Simulation summary

compound  system  functional  remark  result
amorphous-phase GeS$_{2}$  reaction S-S + H2 → S-H + H-S of one molecule with one S-S bond, at one 2.06 Å bond picked for a low transition state, for a low product and as typical, with the attacked S bonded to 1 S and 1 Ge, and the leaving S to 1 S and 1 Ge at an angle of 101° to the bond  transition-state theory on r²SCAN+rVV10  not checked against measurements; a learned potential made the glass; other bonds change too; no tunnelling or back reaction  log10 of the attempt frequency in s⁻¹ at 900 °C, including the zero-point energy factor 10.4
amorphous SiO_x network with stoichiometry x = 1.5 (represented by Si$_{44}$O$_{66}$)  reaction Si-Si + H2 → Si-H + H-Si of one molecule with one Si-Si bond, for cleavage of one 2.36 Å bond chosen for its low TS energy, with attack on Si bound to 2 O and 2 Si, the leaving-group Si joined to 2 O and 2 Si at 97°, 115° and 117° to the cleaved bond  transition-state theory on r²SCAN+rVV10  not checked against measurements; the glass is a bond-switching model; other bonds change too; the highest of 2 saddles; no tunnelling or back reaction  log10 of the attempt frequency in s⁻¹ at 900 °C, including the zero-point energy factor 12.5
amorphous-phase As$_{2}$Se$_{3}$  reaction As-As + HCl → As-Cl + H-As of one molecule with one As-As bond, one bond chosen as typical (2.5 Å), attacked As coordinated by 2 Se and 1 As, leaving As by 2 Se and 1 As, angles to the bond 89°, 101°  transition-state theory on r²SCAN+rVV10  not checked against measurements; a learned potential made the glass; the highest of 2 saddles; no tunnelling or back reaction  log10 of the attempt frequency in s⁻¹ at 25 °C, including the zero-point energy factor 12.4; intrinsic rate constant at 400 °C with the molecule in place at the bond (log10 of the value in s⁻¹) 5.9; reaction rate per bond at 400 °C in equilibrium with a gas reservoir at 1 bar (log10 of the value in s⁻¹) -3.1; log10 of the attempt frequency in s⁻¹ at 400 °C, including the zero-point energy factor 12.4; intrinsic rate constant at 900 °C with the molecule in place at the bond (log10 of the value in s⁻¹) 8.7; reaction rate per bond at 900 °C in equilibrium with a gas reservoir at 1 bar (log10 of the value in s⁻¹) 0.6
bond-switching model of amorphous SiO$_{2}$ at normal density  reaction Si-O + HBr → Si-Br + H-O of one molecule with one Si-O bond, attack on Si bonded to 4 O, cleaving one typical 1.61 Å bond to O that bridges 2 Si at 146°  transition-state theory on r²SCAN+rVV10  not checked against measurements; the glass is a bond-switching model; the attacked bond doesn't fully break; no tunnelling or back reaction  log10 of the attempt frequency in s⁻¹ at 900 °C, including the zero-point energy factor 12.3
FSG (SiOF) with 7 at.% F (modeled as Si$_{36}$F$_{8}$O$_{68}$)  reaction Si-O + H2S → Si-SH + H-O of one molecule with one Si-O bond, at one 1.59 Å bond picked as typical, with the attacked Si bonded to 1 F and 3 O, and the leaving O to 2 Si at an angle of 153° to the bond  transition-state theory on r²SCAN+rVV10  not checked against measurements; the glass is a bond-switching model; rough, as the saddle's unstable mode wasn't resolved; the attacked bond doesn't fully break; no tunnelling or back reaction  log10 of the attempt frequency in s⁻¹ at 900 °C, including the zero-point energy factor 11.5
amorphous-phase CaMgSi$_{2}$O$_{6}$  reaction Si-O + NH3 → Si-NH2 + H-O of one molecule with one Si-O bond, at one 1.62 Å bond picked for a low transition state, with the attacked Si bonded to 4 O, and the leaving O to 1 Si, 2 Mg and 1 Ca at angles of 77°, 96° and 147° to the bond  transition-state theory on r²SCAN+rVV10  not checked against measurements; a learned potential made the glass; other bonds change too; the highest of 3 saddles; includes the molecule's move from another atom, where it may react more easily; rough, as the saddle's unstable mode wasn't resolved; the attacked bond doesn't fully break; no tunnelling or back reaction  log10 of the attempt frequency in s⁻¹ at 25 °C, including the zero-point energy factor 14.3; log10 of the attempt frequency in s⁻¹ at 400 °C, including the zero-point energy factor 13.5; log10 of the attempt frequency in s⁻¹ at 900 °C, including the zero-point energy factor 13.4
silicon-rich amorphous SiN:H containing 13 at.% hydrogen (modeled as Si$_{52}$N$_{56}$H$_{16}$)  reaction Si-H + H2 → Si-H + H2 of one molecule with one Si-H bond, for a 1.49 Å Si–H bond picked as representative, Si environment 1 H + 1 N + 2 Si, leaving H attached to 1 Si  transition-state theory on r²SCAN+rVV10  not checked against measurements; the glass is a bond-switching model; other bonds change too; no tunnelling or back reaction  log10 of the attempt frequency in s⁻¹ at 25 °C, including the zero-point energy factor 13.5; intrinsic rate constant at 400 °C with the molecule in place at the bond (log10 of the value in s⁻¹) -2.8; reaction rate per bond at 400 °C in equilibrium with a gas reservoir at 1 bar (log10 of the value in s⁻¹) -12.6; log10 of the attempt frequency in s⁻¹ at 400 °C, including the zero-point energy factor 12.9; intrinsic rate constant at 900 °C with the molecule in place at the bond (log10 of the value in s⁻¹) 3.7; reaction rate per bond at 900 °C in equilibrium with a gas reservoir at 1 bar (log10 of the value in s⁻¹) -4.4
amorphous GeSe2  reaction Ge-Se + HF → Ge-F + H-Se of one molecule with one Ge-Se bond, at one 2.38 Å bond picked as typical, with the attacked Ge bonded to 4 Se, and the leaving Se to 2 Ge at an angle of 80° to the bond  transition-state theory on r²SCAN+rVV10  not checked against measurements; a learned potential made the glass; no tunnelling or back reaction  log10 of the attempt frequency in s⁻¹ at 900 °C, including the zero-point energy factor 12.6
borosilicate glass with four B to 15 Si (modelled as Si30B8O72)  reaction B-O + H2 → B-H + H-O of one molecule with one B-O bond, at one 1.38 Å bond picked for a low product, with the attacked B bonded to 3 O, and the leaving O to 2 B at an angle of 130° to the bond  transition-state theory on r²SCAN+rVV10  not checked against measurements; the glass is a bond-switching model; no tunnelling or back reaction  log10 of the attempt frequency in s⁻¹ at 900 °C, including the zero-point energy factor 8.5
amorphous SiO_x network with stoichiometry x = 1.75 (represented by Si$_{40}$O$_{70}$)  reaction Si-Si + H2 → Si-H + H-Si of one molecule with one Si-Si bond, at a 2.35 Å bond chosen as representative, where the Si under attack is bound to 3 O and 1 Si and the departing Si to 3 O and 1 Si, the latter's back bonds at 105°, 112° and 116° to the bond  transition-state theory on r²SCAN+rVV10  not checked against measurements; the glass is a bond-switching model; other bonds change too; no tunnelling or back reaction  log10 of the attempt frequency in s⁻¹ at 25 °C, including the zero-point energy factor 9.4; intrinsic rate constant at 400 °C with the molecule in place at the bond (log10 of the value in s⁻¹) -11.4; reaction rate per bond at 400 °C in equilibrium with a gas reservoir at 1 bar (log10 of the value in s⁻¹) -14.5; log10 of the attempt frequency in s⁻¹ at 400 °C, including the zero-point energy factor 9.6; intrinsic rate constant at 900 °C with the molecule in place at the bond (log10 of the value in s⁻¹) -2.5; reaction rate per bond at 900 °C in equilibrium with a gas reservoir at 1 bar (log10 of the value in s⁻¹) -5.7
Si$_{28}$B$_{6}$P$_{4}$O$_{75}$ glass (a borophosphosilicate with Si, B and P in the atomic proportions 14:3:2)  reaction B-O + H2S → B-SH + H-O of one molecule with one B-O bond, one 1.36 Å bond screened for low product energy, nearest neighbours 3 O for the attacked B and 1 B plus 1 Si for the leaving O, whose bond angle is 149°  transition-state theory on r²SCAN+rVV10  not checked against measurements; the glass is a bond-switching model; no tunnelling or back reaction  log10 of the attempt frequency in s⁻¹ at 900 °C, including the zero-point energy factor 12.2
Si$_{36}$O$_{75}$H$_{6}$ model of amorphous SiO$_{2}$ with a 1:6 OH-to-Si ratio  reaction Si-OH + CH3OH → Si-OCH3 + H2O of one molecule with one Si-OH bond, one site selected for a low-lying product, d(Si–O) = 1.62 Å, ∠Si–O–H = 115°, attacked Si with 4 O neighbors, leaving O with 1 H and 1 Si  transition-state theory on r²SCAN+rVV10  not checked against measurements; the glass is a bond-switching model; no tunnelling or back reaction  log10 of the attempt frequency in s⁻¹ at 900 °C, including the zero-point energy factor 12.8
amorphous SiC:H with a hydrogen content of 42 at.% (simulation cell Si$_{40}$C$_{44}$H$_{60}$)  reaction Si-H + CH3OH → Si-OCH3 + H2 of one molecule with one Si-H bond, one representative bond, length 1.48 Å, reacting Si center with 1 H and 3 C neighbors, departing H with 1 Si  transition-state theory on r²SCAN+rVV10  not checked against measurements; the glass is a bond-switching model; no tunnelling or back reaction  log10 of the attempt frequency in s⁻¹ at 25 °C, including the zero-point energy factor 14.6; intrinsic rate constant at 400 °C with the molecule in place at the bond (log10 of the value in s⁻¹) -5.4; reaction rate per bond at 400 °C in equilibrium with a gas reservoir at 1 bar (log10 of the value in s⁻¹) -14.4; log10 of the attempt frequency in s⁻¹ at 400 °C, including the zero-point energy factor 13.3; intrinsic rate constant at 900 °C with the molecule in place at the bond (log10 of the value in s⁻¹) 2.2; reaction rate per bond at 900 °C in equilibrium with a gas reservoir at 1 bar (log10 of the value in s⁻¹) -6.5
amorphous organosilicate dielectric (SiCOH) containing one -CH3 group per silicon atom (simulated as Si$_{22}$C$_{22}$O$_{33}$H$_{66}$)  reaction Si-O + CH3OH → Si-OCH3 + H-O of one molecule with one Si-O bond, scission of a representative 1.63 Å bond, with 3 O and 1 C around the attacked silicon and 2 Si subtending 130° at the leaving oxygen  transition-state theory on r²SCAN+rVV10  not checked against measurements; the glass is a bond-switching model; no tunnelling or back reaction  log10 of the attempt frequency in s⁻¹ at 25 °C, including the zero-point energy factor 13.6; intrinsic rate constant at 400 °C with the molecule in place at the bond (log10 of the value in s⁻¹) -1.4; reaction rate per bond at 400 °C in equilibrium with a gas reservoir at 1 bar (log10 of the value in s⁻¹) -6.3; log10 of the attempt frequency in s⁻¹ at 400 °C, including the zero-point energy factor 12.8; intrinsic rate constant at 900 °C with the molecule in place at the bond (log10 of the value in s⁻¹) 4.4; reaction rate per bond at 900 °C in equilibrium with a gas reservoir at 1 bar (log10 of the value in s⁻¹) -1.6
amorphous-phase GeSe  reaction Ge-Ge + CH3OH → Ge-OCH3 + H-Ge of one molecule with one Ge-Ge bond, one bond chosen as typical (2.6 Å), attacked Ge coordinated by 3 Se and 1 Ge, leaving Ge by 2 Se and 1 Ge, angles to the bond 94°, 103°  transition-state theory on r²SCAN+rVV10  not checked against measurements; a learned potential made the glass; the attacked bond doesn't fully break; no tunnelling or back reaction  log10 of the attempt frequency in s⁻¹ at 900 °C, including the zero-point energy factor 12.7
H-free amorphous silicon oxycarbide with 9 at.% C (Si$_{42}$C$_{10}$O$_{64}$ model)  reaction Si-C + CH3OH → Si-OCH3 + H-C of one molecule with one Si-C bond, one low-product-energy Si–C bond of 1.97 Å, attacked Si with 3 O and 1 C neighbours, leaving C with 4 Si neighbours, bond angles of 100°, 110° and 111° to it at the leaving C  transition-state theory on r²SCAN+rVV10  not checked against measurements; the glass is a bond-switching model; other bonds change too; the highest of 3 saddles; the H passes by way of another atom; a higher saddle may lie on the way; no tunnelling or back reaction  log10 of the attempt frequency in s⁻¹ at 900 °C, including the zero-point energy factor 12.3
silicon (amorphous, hydrogenated, 10 at.% H, cell formula H$_{12}$Si$_{108}$)  reaction Si-Si + HCl → Si-Cl + H-Si of one molecule with one Si-Si bond, typical single bond, r = 2.29 Å, attacked Si (1 H, 3 Si), leaving Si (4 Si, at 103°, 113° and 123° to the bond)  transition-state theory on r²SCAN+rVV10  not checked against measurements; a learned potential made the glass; the attacked bond doesn't fully break; no tunnelling or back reaction  log10 of the attempt frequency in s⁻¹ at 25 °C, including the zero-point energy factor 14.1; intrinsic rate constant at 400 °C with the molecule in place at the bond (log10 of the value in s⁻¹) 12.0; log10 of the attempt frequency in s⁻¹ at 400 °C, including the zero-point energy factor 13.4; intrinsic rate constant at 900 °C with the molecule in place at the bond (log10 of the value in s⁻¹) 12.4; log10 of the attempt frequency in s⁻¹ at 900 °C, including the zero-point energy factor 13.2
amorphous BN with sp² bonding  reaction B-N + H2 → B-H + H-N of one molecule with one B-N bond, one bond selected for low TS and product energies, r = 1.51 Å, CN(attacked B) = 3 N, CN(leaving N) = 3 B, angles to the bond at the leaving atom 105° and 135°  transition-state theory on r²SCAN+rVV10  not checked against measurements; the glass is a bond-switching model; no tunnelling or back reaction  log10 of the attempt frequency in s⁻¹ at 25 °C, including the zero-point energy factor 12.0; intrinsic rate constant at 400 °C with the molecule in place at the bond (log10 of the value in s⁻¹) 5.2; reaction rate per bond at 400 °C in equilibrium with a gas reservoir at 1 bar (log10 of the value in s⁻¹) -1.7; log10 of the attempt frequency in s⁻¹ at 400 °C, including the zero-point energy factor 12.1; intrinsic rate constant at 900 °C with the molecule in place at the bond (log10 of the value in s⁻¹) 8.0; reaction rate per bond at 900 °C in equilibrium with a gas reservoir at 1 bar (log10 of the value in s⁻¹) 1.8